{"formula": "hexagonal Sc2Co3Ga", "sg": "P63/mmc", "xc": "HSE06 hybrid DFT", "remark": "doubtful: the cells may be in different spin or electronic states, so their differences needn't come from the stated change", "density of states within about 0.4 eV of the Fermi level [states/eV per atom]": 0.551}
{"formula": "PtPd14Bi", "sg": "Amm2", "xc": "MS-PBEl", "density of states within about 0.4 eV of the Fermi level [states/eV per atom]": 1.456}